Simulation summary

cubic HgMg₃Te₄ (P4̄3m, no. 215)
functional: r²SCAN
a: 6.488 Å
mass per unit volume: 4.765 g cm⁻³
average nearest-neighbor distance: 2.802 Å
minimum distance from Mg to its nearest neighbors: 2.794 Å
maximum first-shell bond length around magnesium: 2.794 Å

Sr2Mg3O5 (Immm), +0.8% uniaxial strain along [001]
functional: rigid-ion Morse (force field)
frequency of the lowest Γ-point optical mode (negative values denote imaginary frequencies): 61.38 cm⁻¹

tetragonal Ga₃YCa₂ (P4/mmm, no. 123)
functional: HSE06
calculated E_gap: 0.0 eV

orthorhombic Cd₂SnO₄ (cadmium stannate) (Pbam, no. 55), sheared by +3.6% between the [001] and [010] axes
functional: HSE06
calculated E_gap: 2.1 eV

TiSi2-type Al₂Ru
functional: LDA
volume: 13 Å³/atom

cubic YRa₂SbO₆ (Fm3̄m, no. 225)
functional: BEEF-vdW
bulk modulus K: 124 GPa

AuIrO2 (P63/mmc)
functional: SevenNet-l3i5 (machine-learned potential)
bulk modulus K: 199 GPa

monoclinic InPdIr (C2/m, no. 12)
functional: SG4
electronic density of states near the Fermi level (within about 0.2 eV): 0.773 states/eV per atom